First-principles data

amorphous SiO2 with 4.1×10¹⁴ OH/cm², reaction O-H* + Zr(NMe2)4 → O-Zr(NMe2)3* + HNMe2 (Zr(NMe2)4 = tetrakis(dimethylamido)zirconium) at a full inhibitor layer of (dimethylamino)trimethylsilane (bound by SiMe3(NMe2) + H* → SiC3H9* + C2H7N; 2.8 per nm²), lateral cell area: 1.45 nm² by optB88-vdW//r2SCAN+rVV10 (remark: not checked against measurements; one patch of a glass that a learned potential made; the slab has a lower form) → transition-state energy relative to the separated reactants 0.54 eV, barrier height measured from the adsorbed state 1.55 eV, final-state energy with products adsorbed, relative to reactants at infinite separation -0.19 eV, reaction energy between isolated reactants and isolated products 0.12 eV
amorphous Al2O3 with 7.2×10¹⁴ OH/cm², reaction MoCl5 → MoCl4* + Cl* at a full inhibitor layer of pyrrole (bound by pyrrole + OH* → C4H4N* + H2O; 2.7 per nm²), lateral cell area: 1.11 nm² by r2SCAN+rVV10 (remark: not checked against measurements; one patch of a glass that a learned potential made; the slab has a lower form) → transition-state energy relative to the separated reactants -0.41 eV, barrier height measured from the adsorbed state 1.10 eV, change in transition-state energy due to the inhibitor (inhibited − uninhibited, most favorable site on each) 1.35 eV, final-state energy with products adsorbed, relative to reactants at infinite separation -0.69 eV
amorphous HfO2 with 6.7 OH per nm², reaction O-H* + HfI4 → O-HfI3* + HI at a full inhibitor layer of trimethoxy(propyl)silane (bound by Si(nPr)(OMe)3 + H* → SiC5H13O2* + CH4O; 2.5 per nm²), 1.19 nm² cell by HSE06-D3(BJ)//r2SCAN+rVV10 (remark: not checked against measurements; an unconfirmed saddle; one patch of a glass that a learned potential made) → transition-state energy relative to the separated reactants -0.17 eV, barrier height measured from the adsorbed state 0.61 eV, change in transition-state energy due to the inhibitor (inhibited − uninhibited, most favorable site on each) 2.44 eV
bare W(110), reaction [C4H10O3P]H* + Hf(NMe2)4 → [C4H10O3P]Hf(NMe2)3* + HNMe2 (Hf(NMe2)4 = tetrakis(dimethylamido)hafnium) at a full inhibitor layer of butylphosphonic acid (bound by BuPO3H2 → PC4H10O3* + ½ H2; 5.4 per nm²), less one molecule per cell,, 1.48 nm² cell by r2SCAN+rVV10 (remark: not checked against measurements; the reference layer relaxed to a lower form) → transition-state energy relative to the separated reactants 0.76 eV, barrier height measured from the adsorbed state 1.48 eV